DFT results

crystal, space group, case, functional, remark, result
Co-Ni-Cu compound CoNi₂Cu, R3̄m, -, r2SCAN+rVV10, -, density of states within about 0.2 eV of the Fermi energy 0.842 states/eV per atom; average band velocity magnitude at E_F 3.979 10⁵ m/s; spin polarization around the Fermi energy -65.85 %; maximum spin magnetic moment on a single atom 1.974 μ_B
LaNiGe2, Cmcm, "(001) surface, 4.2 Å film", PBEsol, -, electron work function 3.86 eV
Y-Ni-In compound YNi₂In, R3̄m, -, MACE-MPA-0 (machine-learned potential), -, cell volume per atom 18.1 A^3/atom
lanthanum yttrium sulfide La₃Y₅S₈, R3̄m, -, PBEsol, -, density of states within about 0.4 eV of the Fermi energy 0.484 states/eV per atom
Sc-Cu-Ga compound Sc₂CuGa₂, C2/m, "neutral Va_{Cu} defect, 30-atom supercell, referenced to the pure elements", PBEsol, -, E_form 1.48 eV
NbWSe₂Te₂, P3m1, "vanadium substituting for Nb (next to 3 Se and 3 Te), V doping level: 16.7%", rev-vdW-DF2, doubtful, net spin magnetisation per cell 2.364 μ_B
calcium rhodium nickel silicide CaRhNiSi₂, I4̄m2, -, MS-B86bl, -, calculated VBM–CBM gap 0.00 eV
Ca₄Ru₄B₃C, I4mm, -, HISS, -, calculated VBM–CBM gap 0.00 eV